HISS + one-dimensional multiphonon theory with HSE06 coupling run on alpha-Al2O3, gallium-hydrogen pair (Ga(Al)–H(i)), total spin moment of 0 μB in the +1 charge state and 1 μB in the 0 charge state, with a metastable structure in the 0 charge state (remark: one charge is never the lowest (negative U); from an extrapolated curve; near or past the s-wave limit, so it only shows fast capture; such values missed their lab check badly, and real capture can be far faster) finished: electron-capture cross section of the +1 charge state at 300 K, direct multiphonon process = 1.9e-12 cm²
HISS + one-dimensional multiphonon theory with HSE06 coupling run on 4H-CSi (P63mc, hexagonal), oxygen-vacancy pair (OC–VC), hk configuration on C sites, total magnetic moment 1 μ_B for q = +1 and 0 μ_B for q = 0 (remark: other routes probably dominate; such values missed their lab check badly, and real capture can be far faster) finished: electron-capture cross section of the +1 charge state at 300 K, direct multiphonon process = 2.5e-19 cm²
HISS + one-dimensional multiphonon theory with HSE06 coupling run on monoclinic HfO2, magnesium-vacancy pair (MgHf–VO), O site with 3 Hf ligands, mean bond length 2.08 Å, net spin moment 0 μB when the charge is 0 and 1 μB when it is -1, metastable geometry at charge 0 (remark: such values missed their lab check badly, and real capture can be far faster) finished: electron-capture cross section of the 0 charge state at 300 K, direct multiphonon process = 1.6e-15 cm²
HSE06 + one-dimensional multiphonon theory run on wurtzite GaN (P63mc, hexagonal), cadmium-magnesium pair (CdGa–MgGa), μ_tot(q = 0) = 2 μB, μ_tot(q = -1) = 1 μB (remark: from an extrapolated curve; near or past the s-wave limit, so it only shows fast capture; such values missed their lab check badly, and real capture can be far faster) finished: direct NMP hole capture cross section, 300 K, charge state -1 = 7.9e-13 cm², direct NMP hole capture cross section, 150 K, charge state -1 = 1.5e-12 cm², direct NMP hole capture cross section, 450 K, charge state -1 = 5.4e-13 cm², nonradiative hole capture coefficient at 300 K, direct multiphonon emission, for a centre initially in charge state -1 = 8e-06 cm³/s, local Arrhenius activation energy of the cross-section for capturing a hole at charge -1, near 300 K = -0.02 eV